* Rb₂TeSeS₄ (space group P1), -1.2% [001] uniaxial strain: GGA-PBEsol (remark: doubtful) m_h* (harmonic average over directions) 1.222 m0
* InTaO4 (space group Cmcm), -2.4% biaxial strain in the (001) plane: GGA-PBEsol m_h* (harmonic average over directions) 1.436 m0, strain energy 8.298 meV per atom, average of the two in-plane principal stresses (tension taken as positive) -3.700 GPa
* SnTeS₄ (space group P1̄), -0.5% (100) biaxial strain: r²SCAN+D3(BJ) m_h* (harmonic average over directions) 0.956 m0, strain energy 0.312 meV per atom, average of the two in-plane principal stresses (tension taken as positive) -0.352 GPa
* post-perovskite MgGeO₃ (space group Cmcm), +0.5% (001) biaxial strain: r²SCAN m_h* (harmonic average over directions) 1.662 m0, strain energy 0.482 meV per atom, average of the two in-plane principal stresses (tension taken as positive) 2.198 GPa
* ScCsSe₂ (space group R3̄m): SCAN+rVV10 m_h* (harmonic average over directions) 0.420 m0
* IBr₃ (space group P1̄), in the ICl₃ lattice: rev-vdW-DF2 m_h* (harmonic average over directions) 1.623 m0
* Na₂InBiI₆ (space group R3): GGA-PBEsol m_h* (harmonic average over directions) 0.361 m0
* CdGa₂O₄ spinel, at a pressure of 4 GPa: GLLB-SC (remark: doubtful) m_h* (harmonic average over directions) 1.800 m0
* BaAs₂O₆ (space group C2/c), +1.5% [001] uniaxial strain: r²SCAN (remark: doubtful) m_h* (harmonic average over directions) 2.052 m0
* NaAgTlPO₄ (space group I4̄), in the KNaTlPO₄ lattice: r²SCAN m_h* (harmonic average over directions) 2.138 m0
* In₇GaP₅As₃ (space group P3m1): r²SCAN m_h* (harmonic average over directions) 0.161 m0
* Se (space group C2/c): rev-vdW-DF2 m_h* (harmonic average over directions) 0.525 m0; vs measured: Se (trigonal, P3121): hole mass 1.4 m_e (density-of-states)
* Cu2Sb2O2SSe (space group P4mm): r²SCAN+D3(BJ) m_h* (harmonic average over directions) 0.384 m0
* KMgBiF₆ (space group P312), at a pressure of 3 GPa: r²SCAN m_h* (harmonic average over directions) 4.046 m0
* PbHg₂S₂Se (space group Cmc2₁): r²SCAN m_h* (harmonic average over directions) 1.359 m0
* Ag₂VPO₆ (space group C2/m): GGA-PBEsol (remark: doubtful) m_h* (harmonic average over directions) 2.830 m0